Calculated properties

- wurtzite zinc(II) oxide: derived from AFQMC on cohesion (with the RPA's size correction) electron correlation contribution to the cohesive energy 1.54 eV atom⁻¹
- stannite CuZn2InS4 (I-42m): derived from AFQMC on cohesion (with the RPA's size correction) electron correlation contribution to the cohesive energy 1.44 eV atom⁻¹
- BaSr2(PO4)2 (R-3m): derived from AFQMC on cohesion (with the RPA's size correction) electron correlation contribution to the cohesive energy 1.99 eV atom⁻¹
- Sr3CaS4 (Cmmm): derived from AFQMC on cohesion (with the RPA's size correction) electron correlation contribution to the cohesive energy 1.29 eV atom⁻¹
- spinel magnesium orthogermanate: derived from AFQMC on cohesion (with the RPA's size correction) electron correlation contribution to the cohesive energy 1.82 eV atom⁻¹
- Li2SiO3 (lithium metasilicate) (Cmc2_1): derived from AFQMC on cohesion (with the RPA's size correction) electron correlation contribution to the cohesive energy 1.65 eV atom⁻¹
- CuZn2AlTe4 (I-42m): derived from AFQMC on cohesion (with the RPA's size correction) electron correlation contribution to the cohesive energy 1.37 eV atom⁻¹
- LiAlSeS (Pmm2): derived from AFQMC on cohesion (with the RPA's size correction) electron correlation contribution to the cohesive energy 1.28 eV atom⁻¹
- AgCuCdSiS4 (I-4): derived from AFQMC on cohesion (with the RPA's size correction) electron correlation contribution to the cohesive energy 1.62 eV atom⁻¹
- zinc-blende ZnSe (F-43m): derived from AFQMC on cohesion (with the RPA's size correction) electron correlation contribution to the cohesive energy 1.14 eV atom⁻¹
- SiSb (P-6m2): derived from AFQMC on cohesion (with the RPA's size correction) electron correlation contribution to the cohesive energy 1.95 eV atom⁻¹
- Sr3SiS4 (Pmmm): derived from AFQMC on cohesion (with the RPA's size correction) electron correlation contribution to the cohesive energy 1.55 eV atom⁻¹